First-principles data

* K4MgBr6 (R-3c): r2SCAN+rVV10 mean net atomic charge of K from Bader analysis 0.85 e, mean net atomic charge of Mg from Bader analysis 1.71 e, mean net atomic charge of Br from Bader analysis -0.85 e
* MnAl2Te4 (Pnma): r2SCAN+rVV10 tellurium 5p band centre (filled states only, valence band top at zero) -3.02 eV
* Ca3Ga4Si2 (C2/m): DFT-r2SCAN ε″ (interband, 3 eV) 18, ε″ (interband, 5 eV) 6.9
* YbCuBi (P63mc): DFT-r2SCAN ε″ (interband, 3 eV) 18, ε″ (interband, 5 eV) 10